With r2SCAN, we obtain for hexagonal BaRh<sub>4</sub>B in P6/mmm, No. 191 a nearest neighbours (Rh–B) of 2.16 Å, a nearest neighbours (Rh–Rh) of 2.69 Å and a nearest neighbours (Ba–Rh) of 3.15 Å. Calculations on orthorhombic Ti<sub>5</sub>Pd<sub>6</sub>Zn in Immm, No. 71 with r2SCAN yield a nearest neighbours (Pd–Zn) of 2.67 Å, a nearest neighbours (Ti–Pd) of 2.71 Å and a nearest neighbours (Ti–Ti) of 2.78 Å. Calculations on orthorhombic YbGa<sub>2</sub>Se<sub>4</sub> in Cccm, No. 66 with r2SCAN+rVV10 yield a nearest neighbours (Ga–Se) of 2.40 Å and a nearest neighbours (Yb–Se) of 3.08 Å. With r2SCAN, we obtain for cubic TiNi<sub>4</sub>Zn in F-43m, No. 216 a nearest neighbours (Ni–Ni) of 2.32 Å, a nearest neighbours (Ni–Zn) of 2.73 Å and a nearest neighbours (Ti–Ni) of 2.73 Å. With r2SCAN, we obtain for Ni2In-type MnNiGa a nearest neighbours (Ni–Ga) of 2.37 Å and a nearest neighbours (Mn–Mn) of 2.66 Å. With r2SCAN+U, we obtain for monoclinic Ra<sub>2</sub>YCo<sub>3</sub>O<sub>7</sub> in P2/m, No. 10 a nearest neighbours (Co–O) of 1.87 Å, a nearest neighbours (Y–O) of 2.42 Å and a nearest neighbours (Ra–O) of 2.80 Å. With r2SCAN+rVV10, we obtain for monoclinic CsKFe<sub>2</sub>S<sub>4</sub> in C2, No. 5 a nearest neighbours (Fe–S) of 2.22 Å, a nearest neighbours (K–S) of 3.42 Å and a nearest neighbours (Cs–S) of 3.47 Å. With r2SCAN, we obtain for monoclinic La<sub>6</sub>CoRu<sub>2</sub> in P2<sub>1</sub>/c, No. 14 a nearest neighbours (La–Ru) of 2.58 Å and a nearest neighbours (La–Co) of 2.60 Å.